First-principles data

normal-density amorphous SiO<sub>2</sub> generated by bond switching, one NH3 molecule, bottleneck geometry for a single cell: centre to nearest atom of the empty glass 2.46 Å, ring composition 9 Si and 9 O, shortest guest–glass separation H···O 2.33 Å by transition-state theory on r2SCAN+rVV10 (remark: not checked against measurements; the glass is a bond-switching model; uncertain by an order of magnitude or more; a real film may be far more permeable) -> log10 of that cell's dilute-gas permeability in mol/(m s Pa) at 200 °C -16.5, log10 of that cell's dilute-gas permeability in mol/(m s Pa) at 400 °C -16.0, log10 of that cell's dilute-gas permeability in mol/(m s Pa) at 900 °C -15.3
amorphous SiO2 with one OH group to six Si (modelled as Si36O75H6), one HF molecule, at one cell's bottleneck, in a ring of 9 Si and 9 O atoms, centred 2.14 Å from the nearest atom of the undisturbed glass, closest contact H to O 1.54 Å by transition-state theory on r2SCAN+rVV10 (remark: not checked against measurements; the glass is a bond-switching model; uncertain by an order of magnitude or more; a real film may be far more permeable) -> log10 of that cell's dilute-gas permeability in mol/(m s Pa) at 200 °C -18.5, log10 of that cell's dilute-gas permeability in mol/(m s Pa) at 400 °C -17.5